{"formula": "P42/nmc ZrO2 containing 3.12 cation% Ga, 3.12 cation% Sc and compensating vacancies on 1.56% of O sites", "case": "stress-free, Zr30GaScO63 SQS supercell, one configuration", "xc": "r2SCAN", "remark": "not checked against measurements", "minimum pseudocubic lattice parameter [Å]": 5.086, "intermediate pseudo-cubic cell parameter [Å]": 5.087, "maximum pseudocubic lattice parameter [Å]": 5.202}
{"formula": "t-Hf0.25Zr0.75O2 (space group P42/nmc) with uncompensated vacancies on 1.56% of the O sublattice", "case": "stress-free, Zr24Hf8O63 SQS supercell, one configuration", "xc": "r2SCAN", "remark": "not checked against measurements", "minimum pseudocubic lattice parameter [Å]": 5.082, "intermediate pseudo-cubic cell parameter [Å]": 5.082, "maximum pseudocubic lattice parameter [Å]": 5.215}
{"formula": "tetragonal (P42/nmc) HfO2 with Er on 12.5% of the cation sites and compensating vacancies on 3.12% of the O sites", "case": "stress-free, one quasi-random Hf28Er4O62 cell", "xc": "r2SCAN", "remark": "not checked against measurements; the tetragonal cell is distorted, and is tetragonal only on average", "minimum pseudocubic lattice parameter [Å]": 5.111, "intermediate pseudo-cubic cell parameter [Å]": 5.113, "maximum pseudocubic lattice parameter [Å]": 5.143}
{"formula": "monoclinic (P21/c) Hf0.5Zr0.5O2 with Ga on 6.25% of the cation sites and compensating vacancies on 1.56% of the O sites", "case": "clamped to the polar phase's (111) plane at +3% biaxial strain, in its own lowest orientation, one quasi-random Hf15Zr15Ga2O63 cell", "xc": "r2SCAN+rVV10", "remark": "not checked against measurements", "minimum pseudocubic lattice parameter [Å]": 4.979, "intermediate pseudo-cubic cell parameter [Å]": 5.146, "maximum pseudocubic lattice parameter [Å]": 5.306}
{"formula": "dual cation-doped m-Hf0.5Zr0.5O2 (P21/c) with Y on 6.25% and Ti on 3.12% of cation sites and charge-compensating vacancies on 1.56% of O sites", "case": "stress-free, Zr15Hf14Y2TiO63 SQS supercell, one configuration", "xc": "HSE06", "remark": "not checked against measurements", "minimum pseudocubic lattice parameter [Å]": 5.164, "intermediate pseudo-cubic cell parameter [Å]": 5.192, "maximum pseudocubic lattice parameter [Å]": 5.315}
{"formula": "polar Pca2₁ phase of HfO2 with 6.25 cat.% Al and compensating vacancies on 1.56% of O sites", "case": "-2% biaxial strain relative to the polar phase's (111) plane, lowest-energy orientation for this phase, one Hf30Al2O63 SQS cell", "xc": "PBEsol", "remark": "not checked against measurements; the best-oriented polar phase is strongly distorted", "minimum pseudocubic lattice parameter [Å]": 5.004, "intermediate pseudo-cubic cell parameter [Å]": 5.022, "maximum pseudocubic lattice parameter [Å]": 5.197}
{"formula": "tetragonal (P42/nmc) Hf0.5Zr0.5O2 with Al on 6.25% of the cation sites and W on 3.12% of the cation sites", "case": "stress-free, one quasi-random Zr15Hf14Al2WO64 cell", "xc": "r2SCAN+rVV10", "remark": "not checked against measurements; the tetragonal cell is distorted, and is tetragonal only on average", "minimum pseudocubic lattice parameter [Å]": 5.049, "intermediate pseudo-cubic cell parameter [Å]": 5.052, "maximum pseudocubic lattice parameter [Å]": 5.233}
{"formula": "t-phase HfO2 (space group P42/nmc) with 6.25 cation% Si", "case": "+2% biaxial strain relative to the polar phase's (001) plane, lowest-energy orientation for this phase, one Hf30Si2O64 SQS cell", "xc": "r2SCAN+rVV10", "remark": "not checked against measurements; the tetragonal cell is distorted, and is tetragonal only on average", "minimum pseudocubic lattice parameter [Å]": 4.993, "intermediate pseudo-cubic cell parameter [Å]": 5.087, "maximum pseudocubic lattice parameter [Å]": 5.376}
{"formula": "antipolar orthorhombic (Pbca) Hf0.5Zr0.5O2 with La on 12.5% of the cation sites and F on 6.25% of the anion sites", "case": "stress-free, one quasi-random Hf14Zr14La4O60F4 cell", "xc": "LDA", "remark": "not checked against measurements", "minimum pseudocubic lattice parameter [Å]": 5.065, "intermediate pseudo-cubic cell parameter [Å]": 5.118, "maximum pseudocubic lattice parameter [Å]": 5.248}
{"formula": "monoclinic P21/c Hf0.5Zr0.5O2 co-doped with Ga (3.12%) and Ta (3.12%) on the cation sublattice", "case": "stress-free, Hf15Zr15GaTaO64 SQS supercell, one configuration", "xc": "r2SCAN+rVV10", "remark": "not checked against measurements", "minimum pseudocubic lattice parameter [Å]": 5.098, "intermediate pseudo-cubic cell parameter [Å]": 5.185, "maximum pseudocubic lattice parameter [Å]": 5.277}
{"formula": "monoclinic (P21/c) ZrO2 with Mg on 3.12% of the cation sites and compensating vacancies on 1.56% of the O sites", "case": "clamped to the polar phase's (001) plane at +2% biaxial strain, in its own lowest orientation, one quasi-random Zr31MgO63 cell", "xc": "LDA", "remark": "not checked against measurements", "minimum pseudocubic lattice parameter [Å]": 5.108, "intermediate pseudo-cubic cell parameter [Å]": 5.115, "maximum pseudocubic lattice parameter [Å]": 5.307}
{"formula": "Sc-doped antipolar orthorhombic Pbca Hf0.5Zr0.5O2 with 6.25% Sc on the cation sites and 1.56% charge-compensating O vacancies on the O sites", "case": "+3% biaxial strain relative to the polar phase's (001) plane, lowest-energy orientation for this phase, one Hf15Zr15Sc2O63 SQS cell", "xc": "r2SCAN+rVV10", "remark": "not checked against measurements", "minimum pseudocubic lattice parameter [Å]": 4.896, "intermediate pseudo-cubic cell parameter [Å]": 5.191, "maximum pseudocubic lattice parameter [Å]": 5.398}